crystal & symmetry & functional & result \\
\hline
K2Sn2S3 & I213, No. 199 & r2SCAN+rVV10 & electric field gradient (EFG) V_zz at sulfur nuclei 13.0 ×10²¹ V/m²; EFG asymmetry parameter η at the S site 0.19; S quadrupolar coupling magnitude 21.9 MHz; max. NQR freq. (S) 11.0 MHz \\
Na2TlGa3I6 & C2/m & r2SCAN+rVV10 & I 5p orbital occupancy per atom 5.3; occupied I 5p band centre relative to the VBM -2.31 eV \\